Computed values

N<sub>2</sub>O on Ru(0001) with 4.9 preadsorbed C<sub>2</sub>H<sub>5</sub> per nm², 1.02 nm² cell | RPBE//rev-vdW-DF2 (remark: the same calculation in rev-vdW-DF2 missed its lab check on clean surfaces; an adsorbed state may be short-lived; the layer has a lower arrangement that the search missed; the search may have missed a lower arrangement of the layer) | ΔE<sub>ads</sub> relative to the clean surface (positive = weaker adsorption) 0.32 eV
Rh(C<sub>2</sub>H<sub>4</sub>)<sub>2</sub>(acac) adsorbed on the (111) facet of rhodium precovered with 5.7 NH per square nanometre, 1.57 nm² cell, acac: acetylacetonate | r²SCAN+rVV10//rev-vdW-DF2 (remark: the same calculation in rev-vdW-DF2 missed its lab check on clean surfaces; it may split as it lands; the slab's lower magnetic state isn't used; it binds differently on the clean surface) | ΔE<sub>ads</sub> relative to the clean surface (positive = weaker adsorption) 1.72 eV
Mo(cyclo[CCHCHCHCHCH])(CO)3 adsorbed on Mo(110) precovered with 11.4 O per nm², 1.75 nm² cell | r²SCAN+rVV10//rev-vdW-DF2 (remark: the same calculation in rev-vdW-DF2 missed its lab check on clean surfaces; an adsorbate's ring lies on the surface, and has nearly left its metal; the layer has a lower arrangement that the search missed) | ΔE<sub>ads</sub> relative to the clean surface (positive = weaker adsorption) 4.24 eV
H* on Ir(111) with 6.2 pre-adsorbed CN* per nm², 1.61 nm² cell | optB88-vdW//rev-vdW-DF2 (remark: the same calculation in rev-vdW-DF2 missed its lab check on clean surfaces; the search may have missed a lower arrangement of the layer; the clean surface's cell may differ in width) | ΔE<sub>ads</sub> relative to the clean surface (positive = weaker adsorption) 0.19 eV